Simulation summary

We ran r²SCAN+rVV10//rev-vdW-DF2 on the reaction CH2NH2* → CHNH2* + H* on Si-terminated ZrSi2(021) (axes c < a < b) (remark: not checked against measurements) and found that its reaction energy (each species adsorbed separately) is 0.26 eV.